DFT results

Pd₆InBi (space group P4/mmm, No. 123) was studied in r2SCAN, where its imaginary part of the interband dielectric function at 3 eV equals 12 and its imaginary part of the interband dielectric function at 5 eV equals 5.5.

Within r2SCAN, MgZr₅Rh₆ (space group Immm, No. 71) is found to have an imaginary part of the interband dielectric function at 3 eV of 14 and an imaginary part of the interband dielectric function at 5 eV of 13.

NiPt₃ (space group I4/mmm, No. 139) was studied in r2SCAN, where its imaginary part of the interband dielectric function at 0.5 eV equals 128, its imaginary part of the interband dielectric function at 0.75 eV equals 69, its imaginary part of the interband dielectric function at 1 eV equals 51, its imaginary part of the interband dielectric function at 1.25 eV equals 45, its imaginary part of the interband dielectric function at 1.5 eV equals 38 and its imaginary part of the interband dielectric function at 2 eV equals 25.

Within r2SCAN, Y2MgRh4P3 (space group P-4m2) is found to have an imaginary part of the interband dielectric function at 0.5 eV of 46, an imaginary part of the interband dielectric function at 0.75 eV of 36, an imaginary part of the interband dielectric function at 1 eV of 29, an imaginary part of the interband dielectric function at 1.25 eV of 30, an imaginary part of the interband dielectric function at 1.5 eV of 20 and an imaginary part of the interband dielectric function at 2 eV of 13.

SrCu₂Ga (space group P6₃/mmc, No. 194) was studied in r2SCAN, where its imaginary part of the interband dielectric function at 0.5 eV equals 42, its imaginary part of the interband dielectric function at 0.75 eV equals 18, its imaginary part of the interband dielectric function at 1 eV equals 12, its imaginary part of the interband dielectric function at 1.25 eV equals 13, its imaginary part of the interband dielectric function at 1.5 eV equals 11 and its imaginary part of the interband dielectric function at 2 eV equals 6.9.

Within r2SCAN, SrLa₂Zn₉ (space group R3̄m, No. 166) is found to have an imaginary part of the interband dielectric function at 3 eV of 9.6 and an imaginary part of the interband dielectric function at 5 eV of 5.6.

Within r2SCAN, La2Pt3 (space group Immm) is found to have an imaginary part of the interband dielectric function at 3 eV of 14 and an imaginary part of the interband dielectric function at 5 eV of 11.

Within r2SCAN, Ti3Ru4Sn (space group Pmmm) is found to have an imaginary part of the interband dielectric function at 3 eV of 29 and an imaginary part of the interband dielectric function at 5 eV of 12.

Within r2SCAN, Ta₆CrPt (space group I4/mmm, No. 139) is found to have an imaginary part of the interband dielectric function at 0.5 eV of 93, an imaginary part of the interband dielectric function at 0.75 eV of 63, an imaginary part of the interband dielectric function at 1 eV of 54, an imaginary part of the interband dielectric function at 1.25 eV of 46, an imaginary part of the interband dielectric function at 1.5 eV of 35 and an imaginary part of the interband dielectric function at 2 eV of 23.

Within r2SCAN, Ba₂Pt₄Zn₃Sn (space group P4̄m2, No. 115) is found to have an imaginary part of the interband dielectric function at 0.5 eV of 51, an imaginary part of the interband dielectric function at 0.75 eV of 26, an imaginary part of the interband dielectric function at 1 eV of 25, an imaginary part of the interband dielectric function at 1.25 eV of 28, an imaginary part of the interband dielectric function at 1.5 eV of 28 and an imaginary part of the interband dielectric function at 2 eV of 15.

CePd₂Ge₂ (space group I4/mmm, No. 139) was studied in r2SCAN, where its imaginary part of the interband dielectric function at 3 eV equals 8.5 and its imaginary part of the interband dielectric function at 5 eV equals 8.9.

Within r2SCAN, Sr₂AgZn (space group Fm3̄m, No. 225) is found to have an imaginary part of the interband dielectric function at 3 eV of 7.1 and an imaginary part of the interband dielectric function at 5 eV of 4.3.